Calculated properties

Calculations on the product complex of the gas-phase silylation Mo((CH3)3CN)2(N(CH3)2)2 + Si2H6 → Mo((CH3)3CN)2(N(CH3)2)(SiH3) + SiH3N(CH3)2 (multiplicity = 1) with ωB97X-D3(BJ) yield a Si–N distance (bond formed in the reaction) of 1.87 Å and a Mayer bond order for the silicon–nitrogen bond established in the course of the reaction of 0.73.

With binary-encounter-Bethe (BEB) theory on Hartree-Fock orbitals with an ωB97M-V threshold, we obtain for gaseous ZnCl2(CO) (name: carbonyldichlorozinc) (remark: not checked against measurements) a maximum of the total ionization cross section σ_ion(E) for electron collisions of 11.2 Å² and an electron kinetic energy at the ionisation cross-section peak (E_peak) of 79 eV.

With a mean-field microkinetic model on rev-vdW-DF2 (worse than guessing on published processes), we obtain for thermal ALD of CoSi2 on Si-terminated CoSi2(111) from Co(CH2CHCH2)(CO)3, then SiH3N(CH3)2 (doses: 10 Pa for 2 s then 100 Pa for 10 s, with 5 s purges) (remark: this model missed its lab check; growth from the precursor alone may be false; the model has no sink for the precursor's carbon, so any that stays limits growth; self-limited growth, with solid C favoured) a net growth per cycle (GPC) of Co at 200 °C of 1.7 atoms/nm² and a net growth per cycle (GPC) of Si at 200 °C of 3.4 atoms/nm².

Calculations on a single W adatom on one layer of pseudomorphic Re on Ru(0001) with GGA-PBEsol (remark: not checked against measurements; the added element's arrangement is assumed) yield a hopping diffusion barrier E_hop along the lowest-barrier direction of 0.533 eV.